Calculated properties

With r²SCAN, we obtain for monoclinic P21/c ZrO₂ co-doped with Lu (12.5%) and Ta (12.5%) on the cation sublattice (fully relaxed, single Zr₂₄Lu₄Ta₄O₆₄ SQS) a mean strain-clamped static permittivity, electronic plus ionic of 20.4, an ε_min^S (static, smallest principal value) of 16.5, a second-largest principal static permittivity at constant strain of 21.4 and an ε_max^S (static, largest principal value) of 23.3.
With HSE06, we obtain for interstitial Rh in alpha-Al₂O₃ (net spin moment: 0 μB for charge +3, 1 μB for charge +2, metastable defect configuration for charge +2) a charge-state transition level (3+/2+) referenced to the VBM of 3.68 eV and a charge-state transition level (3+/2+) under the CBM of 4.43 eV.
Calculations on the reaction [C5H7O2]* + MoOCl4 → Cl* + [C5H7O2]MoOCl3* at a full inhibitor layer of acetylacetone (enol) (bound by Hacac → C5H7O2* + ½ H2; 3.4 per nm²) on bare TiN(100) (1.78 nm² cell) with r2SCAN+rVV10 (remark: not checked against measurements; in the adsorbed product the ligand only bridges to the surface) yield an adsorbed-product state energy with respect to the isolated reactants of -0.62 eV.
Calculations on one NH3 molecule on free-standing pristine hexagonal bilayer SiO2 (in its physisorption well) with r2SCAN+rVV10 yield a centre-of-mass height above the mid-plane of the sheet of 4.02 Å, an angle between the line from the molecule's N to the mean of its H and the normal that points away from the sheet of 9 degrees, a QTAIM charge of the molecule of 0.01 e, a closest H(molecule)···O(sheet) contact of 2.70 Å, a closest N(molecule)···O(sheet) contact of 3.17 Å and a longest N-H bond length in the molecule of 1.016 Å.
With GGA-PBEsol, we obtain for chlorine atoms randomly occupying rhodium lattice sites in cubic RhAl (No. 221) (6% of Rh sites, equivalent to 2.8 per 100 total lattice sites) (remark: many defects may have changed form on relaxing) an electronic density of states at the Fermi energy, N(EF) of 0.24 states/(eV atom).
Calculations on the aqueous cleavage of the Ge-Sn bond of GeF3-SnH3 (a cluster model of GeSn) by OH⁻ (3 further explicit waters, etchant at 1 mol/L, associative path) with r2SCAN-D4/SMD//B3LYP-D4 (remark: this method missed its lab check) yield a G(reactant complex) − G(separated reactants) at 25 °C of 31.0 kJ/mol, a Gibbs free energy at 25 °C of adduct intermediate Int1 referenced to the infinitely separated reactants of -54.0 kJ/mol, a Gibbs energy of the second transition state relative to the separated reactants (Ge-O forms and Ge-Sn breaks, 25 °C) of 34.3 kJ/mol, a Gibbs free energy of the second intermediate (bond cleaved, new group on the central atom) relative to the separated reactants at 25 °C of 23.6 kJ/mol, a ΔG(separated reactants → H-transfer TS3) at 25 °C of 20.6 kJ/mol and an INT3 free energy at 25 °C referenced to infinitely separated reactants (after bond scission, with a new group on the reaction center) of 21.8 kJ/mol.
Calculations on N2H4 adsorbed on Si(100)-(2×1), with one Cl on each dimer atom (coverage 0.85 per nm², intact) with r2SCAN+rVV10 yield a surface distortion energy of 1.47 eV, an adsorbate deformation energy of 0.15 eV, an interaction energy of the strained adsorbate and surface in the distortion/interaction analysis of -2.02 eV, an Ec^nl contribution to E_ads of -0.28 eV, a ΔZPVE upon adsorption of 0.11 eV and a highest harmonic ν̃ of the adsorbate of 3506 cm⁻¹.
With rev-vdW-DF2, we obtain for solid Mo(dmamp)2(NtBu)2 (molecular crystal, P1̄ symmetry, primitive-cell Z = 2, hypothetical structure with the W analogue as template) an average length of the Mo–N bonds of 1.985 Å, an average length of the Mo–O bonds of 1.961 Å, a shortest intermolecular H···H distance of 2.03 Å, a shortest intermolecular C···C distance of 3.40 Å and an intermolecular d_min(C···H) of 2.86 Å.
Calculations on a free-standing (101) film of 8 cation layers cut from polar orthorhombic (Pca21) Hf0.5Zr0.5O2 (polar axis c, Hf and Zr in alternate planes, with 1 × (O replaced by 2 F) on each face per 37 Å² cell) with r2SCAN+rVV10 (remark: not checked against measurements; it may have no barrier to the lower form; only metastable) yield an effective CN in cation plane 7, counted from the surface toward which the polarization points of 6.1 and an effective CN in cation plane 8, counted from the surface toward which the polarization points of 5.5.
Calculations on the reaction CoH* → Co* + H* on Al/Co-terminated CoAl(110) with rev-vdW-DF2 yield a Co-H separation at the saddle point for the dissociating bond of 2.21 Å, a magnitude of the TS imaginary frequency with the slab atoms held fixed of 426 cm⁻¹ and a net Bader charge on the adsorbate in the activated complex of -0.69 e.
Calculations on initially bare Al(111), after adsorbing 4.8 Br per nm² (0.83 nm² cell) with r2SCAN+rVV10 (remark: a rebuilt layer, which a real surface needn't reach) yield a mean atoms-in-molecules (AIM) charge by Bader partitioning for added Br with Al coordination number 2 of -0.83 e and a mean Br-Al bond length for added Br bonded to 2 Al of 2.525 Å.
Calculations on the reaction of [Ru(H₂O)₆]³⁺ with C₂H₃O₂⁻ in water to give [Ru(C₂H₃O₂)(H₂O)₅]²⁺ and H₂O (ligand, in any protonation state: acetate) with ωB97M-V/SMD//B3LYP-D4 with no outer waters (remark: this method missed its lab check; the method's mean absolute error on like measurements is 8.1 log units) yield a common logarithm of the equilibrium binding constant at 25 °C of 16.5 and a ΔrG° at 25 °C of -94.1 kJ/mol.
Calculations on an isolated pair of neutral Ti and Cr atoms (lowest electronic state found, the interaction energy over the bare nuclei's repulsion) with scalar-relativistic r2SCAN (remark: not checked against measurements) yield a screening function of the repulsive pair potential at 0.2 Å of 0.261, a screening function of the repulsive pair potential at 0.25 Å of 0.203, a screening function of the repulsive pair potential at 0.3 Å of 0.157, a screening function of the repulsive pair potential at 0.35 Å of 0.122, a screening function of the repulsive pair potential at 0.4 Å of 0.0974 and a screening function of the repulsive pair potential at 0.45 Å of 0.0794.
With r2SCAN+rVV10 on rescaled r2SCAN geometries, we obtain for the bound vacancy–hydrogen pair in hexagonal Zr (No. 194) (nearest neighbors of H: 3 Zr) a vacancy trapping energy of interstitial hydrogen neglecting zero-point energy (positive when trapping is favorable) of 0.28 eV and an Eb(H–vacancy) for interstitial H (positive = bound, incl. r²SCAN ZPE) of 0.29 eV.
Calculations on gaseous SiFClBr (name: bromochlorofluorosilyl radical) with ωB97X-D3(BJ) yield a d(Si–F) of 1.594 Å, a d(Si–Cl) of 2.038 Å, a d(Si–Br) of 2.201 Å, an angle Br-Si-Cl of 110 deg, an angle Br-Si-F of 108 deg and an angle Cl-Si-F of 108 deg.
With scalar-relativistic MP2, we obtain for the S–Mn pair (neutral atoms, isolated) (lowest state identified, spin-unrestricted SCF) (remark: unlike r2SCAN's) a net number of unpaired spins at a separation of 1.1 Å of 1, a net number of unpaired spins at a separation of 1.2 Å of 1 and a net number of unpaired spins at a separation of 1.3 Å of 1.